We ran PET-OMat-S (machine-learned potential) on Pb substituting for In in zinc-blende InSb (F-43m) (1 in 16) and found that its substitution energy is 0.65 eV. When substitutional platinum (PtPd) in face-centered cubic palladium (1 out of 27) is calculated with DFT-PBEsol (remark: doubtful: it includes the strain energy of another functional's geometry), the substitution energy is -0.08 eV. We ran DFT (r2SCAN) on tin-site bismuth (BiSn) in CoSn2 (cobalt distannide) (I4/mcm, No. 140) (1 out of 16) and found that its substitution energy is 0.76 eV. When N substituting for O in Y2CO (R-3m) (1 in 7) is calculated with DFT (LDA) (remark: doubtful: it includes the strain energy of another functional's geometry), the substitution energy is 3.49 eV. We ran PET-OMat-S (machine-learned potential) on sulfur-site phosphorus (PS) (next to 2 Cd and 4 Mg) in MgCdS2 (P4/mmm, No. 123) (1 out of 16) and found that its substitution energy is 2.33 eV. We ran MACE-MPA-0 (machine-learned potential) on selenium-site sulfur (SSe) (6-fold site) in Ba2Bi2O2Se3 (C2/m, No. 12) (1 out of 9) and found that its substitution energy is 0.11 eV. We ran DFT-PBEsol on nitrogen-site oxygen (ON) in HfNbCN (P3m1, No. 156) (1 out of 9) and found that its substitution energy is -1.51 eV. We ran DFT (r2SCAN) on titanium-site bismuth (BiTi) (site 2 of 2) in HfZrTi2N4 (I-4m2, No. 119) (1 out of 8) (remark: doubtful: it includes the strain energy of another functional's geometry) and found that its substitution energy is 8.04 eV. When fluorine-site sulfur (SF) (next to 1 Hg) in Cs2HgF4 (I4/mmm, No. 139) (-1.5% biaxial strain in the (001) plane (indexed on the ordered cell), 1 in 20) is calculated with DFT (LDA), the substitution energy is 4.47 eV. When arsenic-site silicon (SiAs) in Cu4SbAs (P4mm, No. 99) (1 out of 4) is calculated with PET-OMAD-S (machine-learned potential), the substitution energy is 0.00 eV. When nickel-site cobalt (CoNi) in C15 ScNi2 (1 out of 16) is calculated with DFT (r2SCAN), the substitution energy is 0.58 eV. We ran DFT-PBE on zinc-site aluminum (AlZn) in Mg2Zn2S3Te (Amm2, No. 38) (1 out of 8) and found that its substitution energy is 0.78 eV.